DFT results

compound  functional  effective magnetic moment of the free f ion at room temperature [Bohr magnetons]
C-type Yb$_{2}$Si$_{2}$O$_{7}$  the free ion's multiplets  4.5